DFT results

grain-boundary P in bcc W, S3 (112)[11̄0] symmetric tilt boundary, 1 solute atom per 0.74 nm²
functional: r²SCAN
remark: this method missed its lab check
segregation energy at the most stable site, relative to a substitutional site in bulk W (negative = favorable segregation): -0.73 eV